Computed values

- Tl3AlSn4 in #65: PBEsol (remark: doubtful) D(E) averaged from about 0.2 eV below to about 0.2 eV above EF 0.404 states/eV per atom
- Ti3TaAl2N2 in #164, -0.5% strain applied along the [11-20] axis: MS1 D(E) averaged from about 0.4 eV below to about 0.4 eV above EF 0.359 states/eV per atom
- ZrTaSTe3 in P3m1, +3% biaxial strain in the (0001) plane, other dimensions held: HSE06+D3(BJ) computed electronic band gap 0.00 eV
- YCu2AlGa in #107, pressurized to 5 GPa: PBEsol change in cell volume -4.410 %